Computed values

Compound	Space group	Method	Remark	Formation energy referenced to the P4/mmm phases of Sc4FeGa3 and Sc4FeIn3 [meV/atom]
Sc-Fe-In-Ga compound Sc8Fe2InGa5	I4/mmm	r²SCAN+rVV10	doubtful: the cells may be in different spin or electronic states, so their differences needn't come from the stated change	12.82